{"formula": "(010) SnCdO3 surface", "sg": "P2_1/m, monoclinic", "case": "11.4 Å slab", "xc": "r2SCAN meta-GGA", "specific surface energy [J m⁻²]": 1.2}
{"formula": "(010) Al4CuPdCa2 surface", "sg": "Amm2, orthorhombic", "case": "6.2 Å slab", "xc": "vdW-DF2", "electronic density of states near the Fermi level (within about 0.2 eV) [states/eV per atom]": 0.751}
{"formula": "Fe2CoAl4", "sg": "I4/mmm", "case": "neutral Al interstitial, 28-atom cell, from the pure elements", "xc": "SevenNet-l3i5 (machine-learned potential)", "formation enthalpy [eV]": -0.2}
{"formula": "GaSc2Y2N5", "sg": "R3m, rhombohedral", "case": "Pb at the Sc position (site 2 of 2), 1/6 substitution", "xc": "r2SCAN meta-GGA", "substitution energy [eV]": 7.1}